First-principles data

(001) BaPt4In6 surface (I-42m), 5.0 Å thick film | DFT (PBEsol) | DOS within ~0.2 eV of EF: 0.675 states/eV per atom
Y3RhPd2InSn2 (Amm2) | vdW-DF3-opt2 | DOS within ~0.2 eV of EF: 0.551 states/eV per atom
Ta8V (I4/mmm) | HISS | DOS within ~0.2 eV of EF: 1.087 states/eV per atom
HfAuIn (Cmcm), (001) surface, 5.1 Å film | DFT (PBEsol) | DOS within ~0.2 eV of EF: 0.785 states/eV per atom
CaIrSn3 (I4mm) | MVS | DOS within ~0.2 eV of EF: 0.345 states/eV per atom
MgNi5, (010) film, about 11 Å thick, with gold in place of the outermost nickel | HSE06 hybrid DFT | DOS within ~0.2 eV of EF: 0.319 states/eV per atom | spin polarization around the Fermi energy: -20.93 % | largest single-site spin moment (m_max): 0.898 μ_B
Fe2Co3Pt5 (P4/mmm), (110) surface, 3.8 Å film | r2SCAN meta-GGA | DOS within ~0.2 eV of EF: 0.832 states/eV per atom | spin polarization around the Fermi energy: -64.24 % | largest single-site spin moment (m_max): 3.449 μ_B
Cr4Al, (110) film, slab thickness ca. 9 Å, Miller indices {310} in the underlying cubic lattice, Mo substitution at the outermost Cr positions | SOGGA | DOS within ~0.2 eV of EF: 0.801 states/eV per atom
(001) Ru2Ni surface (Cmcm), 10.5 Å thick film | DFT (PBEsol) | DOS within ~0.2 eV of EF: 1.214 states/eV per atom
(100) MnAu2Ag6 surface (C2/m), 11.7 Å thick film | DFT-LDA | DOS within ~0.2 eV of EF: 0.379 states/eV per atom | spin polarization around the Fermi energy: -21.25 % | largest single-site spin moment (m_max): 3.874 μ_B
(10-11) MoPd4 surface (R-3m), 4.7 Å thick film | DFT (PBEsol) (remark: doubtful) | DOS within ~0.2 eV of EF: 1.335 states/eV per atom
VPd3Cu2, (101) film, thickness ≈ 13 Å, indexed as {301} in the underlying tetragonal cell, Au substituted for the outermost Cu | HISS | DOS within ~0.2 eV of EF: 0.370 states/eV per atom